{"compound": "GeSi₄C₄Sn", "space_group": "P3m1", "system": "B-on-C substitution (site 1 of 4), site fraction 1/12", "method": "GGA-PBE", "energy of substitution [eV]": -0.21}
{"compound": "Cd₃Br₄Cl₂", "space_group": "P-1", "system": "two-dimensional crystal, 1 monolayer", "method": "PBEsol+D3", "ionization potential (IP) [eV]": 7.36}
{"compound": "In₂NP", "space_group": "P3m1", "method": "LDA", "mean density of states in a window of roughly ±0.2 eV centred on EF [states/eV per atom]": 0.131}
{"compound": "Ga₂InSe₂S", "system": "two-dimensional crystal", "method": "r²SCAN+rVV10", "ionization potential (IP) [eV]": 6.12}